{"formula": "Mg₃Sc₃CuGe₂ (magnesium scandium copper germanide)", "sg": "P6̄2m", "xc": "r2SCAN meta-GGA", "lattice constant a [Å]": 6.971, "lattice constant c [Å]": 4.050, "density [g/cm³]": 4.059, "mean distance to the nearest neighbour [Å]": 2.740, "shortest distance between two atoms [Å]": 2.644}
{"formula": "Lu₂S₂Te", "sg": "Immm", "xc": "HSE06 hybrid DFT", "lattice constant a [Å]": 4.099, "lattice constant b [Å]": 5.266, "lattice constant c [Å]": 13.22, "density [g/cm³]": 6.302, "mean distance to the nearest neighbour [Å]": 2.742, "shortest distance between two atoms [Å]": 2.674}
{"formula": "NaGdSe2", "sg": "R-3m", "xc": "DFT (PBEsol)", "lattice constant a [Å]": 4.132, "lattice constant c [Å]": 20.62, "density [g/cm³]": 5.527, "mean distance to the nearest neighbour [Å]": 2.905, "shortest distance between two atoms [Å]": 2.869, "measured": "a = 4.166, c = 20.82 Å (α-NaFeO2 type, hexagonal axes)"}
{"formula": "Cr3GaC2", "sg": "P63/mmc", "xc": "DFT (PBEsol)", "lattice constant a [Å]": 2.861, "lattice constant c [Å]": 16.98}